hydrogen interstitial (H_i) in a-In-W-Zn-O with In:W:Zn = 3:1:2, average over sites by HISS + transition-state theory with r²SCAN prefactors (remark: a learned potential made the glass; not checked against measurements; in r2SCAN it would probably ionise first at some sites) → order of magnitude (log10) of the per-second rate of the lowest-barrier H hop among the metals at 100 °C, charge state -1 0.3, order of magnitude (log10) of the per-second rate of the lowest-barrier H hop among the metals at 250 °C, charge state -1 4.0, order of magnitude (log10) of the per-second rate of the lowest-barrier H hop among the metals at 400 °C, charge state -1 6.0